Computed values

We ran r²SCAN with spin-orbit coupling on La2GeS [R-3m, No. 166] and found that its E_inv (r2SCAN, negative for inverted bands) is -0.40 eV.
We ran r²SCAN+rVV10 on CuSnP (copper tin phosphide) [Pnma, No. 62] and found that its magnetization M is 0.00 μB/atom.
When Cd2Zn3Se5 (cadmium zinc selenide) [I-4m2, No. 119] is calculated with r2SCAN meta-GGA, the crystal density is 5.41 g/cm^3, the decomposition energy (negative if stable) is 14 meV/atom and the cohesion energy is 2.72 eV per atom.
We ran r2SCAN meta-GGA on the (110) face of Nb4O5 (niobium oxide) [P42/nmc, No. 137] and found that its surface formation energy is 1.86 J/m2.
When InO (indium oxide) [I4/mmm, No. 139] is calculated with r2SCAN meta-GGA, the magnetization M is 0.00 μB/atom.
We ran r²SCAN+U on AuV3O6 (gold vanadium oxide) [P21, No. 4] and found that its volume per atom is 12.5 Å³ per atom.
We ran r2SCAN meta-GGA on LiAgF6 [R-3] (no spin) and found that its volume per atom is 11.9 Å³ per atom.
We ran r²SCAN+U on CsFeO2 (cesium iron oxide) [P21, No. 4] and found that its calculated band gap is 3.05 eV.